## CsRbCo2Cl6 (C2/c, no. 15)
r2SCAN+U+rVV10 results
field gradient Vzz (Cs): 6.74 ×10²¹ V/m²
field gradient's asymmetry (Cs): 0.32
quadrupole coupling size (Cs): 0.559 MHz
highest NQR line (Cs): 0.119 MHz
field gradient Vzz (Rb): 1.93 ×10²¹ V/m²
field gradient's asymmetry (Rb): 0.43

## Y2Au2Sn3 (Cmcm, no. 63)
r2SCAN results
reflectance (450 nm): 58 %
reflectance (550 nm): 61 %
reflectance (633 nm): 64 %
reflectance (650 nm): 64 %

## MgAg4Au5 (P4/mmm)
r2SCAN results
interband ε2 (3 eV): 5.3
interband ε2 (5 eV): 4.1

## Ba2AuGe (P2_1/m, no. 11)
r2SCAN results
field gradient Vzz (Ge): -8.32 ×10²¹ V/m²
field gradient's asymmetry (Ge): 0.17
quadrupole coupling size (Ge): 39.4 MHz
highest NQR line (Ge): 6.55 MHz